Simulation summary

PBE run on Ta₄Nb₄CP₇ in Imm2, orthorhombic (remark: doubtful) finished: DOS within ~0.4 eV of E_F = 0.358 states/eV per atom
PBEsol run on CrAu₇ in Fm3̄m, cubic finished: DOS within ~0.4 eV of E_F = 0.347 states/eV per atom, spin polarization P close to the Fermi level = 2.41 %, maximum atom-resolved spin moment = 3.682 μ_B
LDA run on copper(3 1 1), 4.3 Å film (remark: doubtful: it includes the strain energy of another functional's geometry) finished: surface formation energy = 2.10 J/m2; vs expt.: Cu (Fm-3m): mean surface energy = 1.65 J/m²
r²SCAN run on L12 PtNi₃(1 1 1) in Pm3̄m, cubic, 6.3 Å film finished: WF = 4.84 eV
LDA run on CuAu-ordered InGaP2 in P-4m2 finished: computed energy gap = 0.78 eV; vs expt.: InGaP2 (phase not stated): band gap = 1.86 eV (lattice-matched to GaAs; varies with ordering)
LDA (VWN) run on Nb3AlCN3 in Pmm2 finished: DOS within ~0.4 eV of E_F = 0.336 states/eV per atom
PBEsol run on AuSn₂(0 0 1) in I4/mmm, tetragonal, 19.4 Å film finished: WF = 4.37 eV
rVV10 run on Y2GeI2 in R-3m, sheet, 3 layers finished: ionization potential = 4.58 eV